First-principles data

[r²SCAN-L] Mg2Cu3P in P63/mmc: density of states within about 0.4 eV of the Fermi level = 0.220 states/eV per atom
[HSE] ZrRuCoGa in F-43m: density of states within about 0.4 eV of the Fermi level = 0.065 states/eV per atom
[WC] MgY4AuZn2 in R-3m, neutral yttrium on the magnesium site, 32 atoms per supercell: density of states within about 0.4 eV of the Fermi level = 0.943 states/eV per atom
[vdW-DF3-opt1] MgScPt in P31m, In substituting for Mg, 1 in 9: density of states within about 0.4 eV of the Fermi level = 0.758 states/eV per atom